Task: estimate the r²SCAN molecular dynamics result for one impact of a neutral 25 eV Ar atom on reconstructed clean m-HfO₂(001) surface (θ_i = 0°, b = 1.65 Å from O at −0.1 Å and 1.17 Å from O at −1.7 Å relative to the top, T_slab = 0 K, depth positive below the host's top atom and negative above) (remark: the total energy wasn't well conserved; one trajectory, not a mean).
Answer: gain in potential energy (at 284.1 fs) 8.90 eV

Q: What does r²SCAN molecular dynamics give for the recoil ejection of Si from the surface of Si(111), with one H on each top Si atom, then modified (added HCl: 2.6 per nm²) (kick along the outward normal to the Si atom and not to its ligands, which has 1 Si-Si and 3 Si-Cl bonds to the surface or its ligands and lies 0.82 Å below the highest atom, 1.15 nm² cell at 0 K, one trajectory after a recoil of 4.707 eV)?
A: The gain in potential energy (at 49.21 fs) is 3.75 eV.

Q: What does r²SCAN molecular dynamics give for the recoil ejection of AlF from the surface of OH-bearing amorphous Al₂O₃ in reconstructed form, with OH exchanged for F at 5.4 per nm² (Al at z_top − 2.24 Å (z_top = highest atom), AlF kicked as one unit along the outward normal with its shared ligands, bonded to the surface via 3 Al-O and 1 F-Al, A = 1.11 nm², T = 0 K, 21.57 eV recoil, single trajectory) (remark: a learned potential made the glass)?
A: The gain in potential energy (at 52.05 fs) is 12.35 eV and the gain in potential energy (at 75.19 fs) is 13.92 eV.

Task: estimate the r²SCAN molecular dynamics result for one impact of a neutral 25 eV Ar atom on initially bare TiN(100), after 5.6 exchanges per nm² of N for O (impinging along the normal, 0.1 Å from the highest Ti atom, its line 0.10 Å from an Ti 0.2 Å down from the top and 1.94 Å from an N at the top, 0 K slab, depth counted downward from the host's highest atom, negative above it) (remark: one trajectory, not a mean).
Answer: gain in potential energy (at 44.9 fs) 14.46 eV, gain in potential energy (at 63.5 fs) 13.98 eV, gain in potential energy (at 81.6 fs) 12.69 eV, gain in potential energy (at 98.6 fs) 7.50 eV, gain in potential energy (at 114.1 fs) 9.39 eV and gain in potential energy (at 130.9 fs) 10.21 eV